Crystal & Symmetry & System & Method & Remark & Result \\
\hline
beta-Ga2O3 & C2/m & Be on Ga's site next to Mg on Ga's site, charge -1, spin 1/2, on the Ga site with 4 O at a mean 1.84 Å and the Ga site with 6 O at a mean 2.00 Å, about C1 symmetry, nucleus: O with 3 Ga at 1.86 to 1.96 Å, 2.61 Å from the atom with the most spin & r2SCAN on HSE06 geometries & - & C$_{Q}$(¹⁷O) 3.74 MHz; net spin within the atom's Voronoi cell 0.113 electrons \\
bare TiN(100) & - & C atom (in C9H24N3Zr; bonded to 3 H and N; one of 3 alike) of the adsorbed product of the step Zr(NEtMe)4 → Zr(NEtMe)3* + NEtMe*, coverage 0.86 per nm² & r2SCAN on r2SCAN+rVV10 geometries & the product may have lower forms & ground-state Bader charge of C 0.37 e; range of initial-state C 1s core-level shifts among like atoms (max − min) 0.41 eV \\
Ta-site La in amorphous Ta$_{4}$N & - & averaged over sites & r²SCAN & not checked against measurements; a learned potential made the glass; only 1 site gave a value; sites were chosen for an easy hop of the host's atom & vacancy binding energy, E$_{b}$, with a neighbouring Ta vacancy (positive if attractive) -0.07 eV; jump barrier into an adjacent tantalum vacancy 0.05 eV; difference in vacancy-mediated diffusion activation energy from Ta self-diffusion, taken as barrier difference less vacancy binding energy -1.44 eV \\
zinc-blende InP & F-43m & P on In's site next to a vacancy of In, charge -1, Cs symmetry, local vibrational mode: the 8th highest of 10 found about its light atoms, mostly of atoms other than the defect's P, in a phonon gap & r²SCAN & its lab check passed, but had no case like this; further local modes may be missing & harmonic vibrational frequency 253 1/cm \\
anatase (TiO$_{2}$) & - & nitrogen substitutional on oxygen, total magnetization (μB): 1 for q = +4, 2 for q = +3, metastable minimum for q = +4 & HISS & it has rearranged away from the named sites; one charge is never the lowest (negative U); one vibration describes it poorly; from an extrapolated curve; such values missed their lab check & Huang–Rhys factor on the q = +3 potential energy surface, starting from the q = +4 structure 110 \\
HCl-dosed β-Si$_{3}$N$_{4}$(10-10) with 4.5 nm⁻² NH$_{2}$ and 4.5 nm⁻² NH, at HCl coverage 1.5 nm⁻² & - & surface unit cell of 1.32 nm² & r2SCAN+rVV10 & - & mean net atomic charge (Bader) before modification, surface N that gains 1 added H neighbors -1.57 e; mean net atomic charge (Bader) after modification, surface N with 1 added H neighbours -1.49 e \\
polar orthorhombic Hf$_{0.5}$Zr$_{0.5}$O$_{2}$ (space group Pca2_1) with 3.12% of the cations replaced by Ba and 3.12% by W & - & zero stress, one Hf$_{15}$Zr$_{15}$BaWO$_{64}$ SQS supercell, coherent switching path through the t-phase & r2SCAN+rVV10 & the tetragonal structure is no minimum here, so the path may pass by others & saddle-point volume per cation site 34.33 Å³; computed energy gap (at the transition state) 3.15 eV \\
clean (10-10) surface of AlN & - & neutral Y atom on Al's site, surface cell area 1.23 nm² & RPBE//r2SCAN+rVV10 & r2SCAN+rVV10 missed its lab check; includes a rearrangement of the surface & E$_{seg}$ (layer 6 → layer 3), negative if favorable -0.49 eV \\
single Hf atom adsorbed at an A-type, square-microfaceted step of Rh(111) & - & - & transition-state theory on RPBE with PBEsol's prefactor & the same calculation in r2SCAN+rVV10 missed its lab check on barriers & on-terrace surface-diffusion hopping rate per path at 25 °C 2e+07 s⁻¹; on-terrace surface-diffusion hopping rate per path at 100 °C 2e+08 s⁻¹; on-terrace surface-diffusion hopping rate per path at 250 °C 2.8e+09 s⁻¹; on-terrace surface-diffusion hopping rate per path at 400 °C 1.2e+10 s⁻¹ \\
TiSi & Pnma & interstitial Ar, under 1 bar of Ar, if no compound forms & RPBE on rescaled r2SCAN geometries & not checked against measurements; the small cell strains the interstitial, raising its energy & log10 of the equilibrium concentration of dissolved Ar in atoms per host atom at 100 °C -145.6; log10 of the equilibrium concentration of dissolved Ar in atoms per host atom at 400 °C -84.0; log10 of the equilibrium concentration of dissolved Ar in atoms per host atom at 800 °C -55.4 \\
AB-type Ru-on-Ru(10-11) thermal ALD (A = Ru(acac)3, B = N$_{2}$H$_{4}$) & - & doses: 10 Pa for 2 s then 100 Pa for 10 s, with 5 s purges, acac: acetylacetonate & a mean-field microkinetic model on optB88-vdW//rev-vdW-DF2 (worse than guessing on published processes) & this model missed its lab check; the precursor already loosens a ligand as it lands; the model has no sink for the precursor's carbon, so any that stays limits growth & minimum temperature of the ALD window, scanned from 50 to 400 °C 325 °C \\
abstraction reaction Ti(CH$_{3}$)Cl$_{3}$ + O → Ti(CH$_{2}$)Cl$_{3}$ + OH in the gas phase & - & - & CCSD(T)//ωB97X-D3(BJ) & the same calculation in ωB97M-V missed its lab check on transition metals' reaction enthalpies & enthalpy change of the reaction at 298 K -9.8 kJ mol⁻¹ \\
formation of CH$_{2}$CH$_{2}$OH* and H* from CH$_{3}$CH$_{2}$OH* on the Ir(111) slab with Cp preadsorbed at a surface density of 1.9 nm⁻² & - & 1.61 nm² surface supercell & RPBE//rev-vdW-DF2 & the layer has a lower arrangement that the search missed; it binds differently on the clean surface; the clean surface's cell may differ in width & transition-state energy relative to that on the clean surface, both referenced to the gas phase 0.47 eV \\
4H-SiC & P6$_{3}$mc & defect pair of a nitrogen substitutional on carbon and a magnesium substitutional on silicon, 4H polytype, charge +1, spin 1, on the hexagonal site of C and the quasi-cubic site of Si, about Cs symmetry, nucleus: C with 3 Si at 1.85 to 1.86 Å and 1 Mg at 2.14 Å, 3.4 Å from the atom with the most spin & DD-PBE0 on HSE06 geometries & - & isotropic HFCC for ¹³C 15.5 MHz; ¹³C anisotropic hyperfine parameter b (A∥ = a + 2b) 15.3 MHz; net spin within the atom's Voronoi cell 0.327 electrons \\
gaseous PH & - & name: phosphorus monohydride & binary-encounter-Bethe (BEB) theory on Hartree-Fock orbitals with an ωB97M-V threshold & this method missed its lab check & total electron ionization (EI) cross-section maximum 4.38 Å² \\
non-crystalline In-Zn oxide of metal composition In:Zn = 2:1 & - & O atom (bonded to 3 In and 1 Zn; 3.77 Å from the defect) at an O vacancy holding one H (charge -1; as H on metal; the missing O was bonded to 2 In and 1 Zn; nearest metals In at 1.4 Å, In at 2.0 Å, Zn at 3.1 Å, Zn at 3.2 Å and In at 3.7 Å) & HSE06 on r2SCAN geometries & such values missed their lab check; a learned potential made the glass; metals trap two of the electrons, and in HSE06 such forms are almost never as stable as charge +1; includes a lasting rearrangement of the glass; the sign means little, as η is near 1 & ¹⁷O C_Q 3.43 MHz \\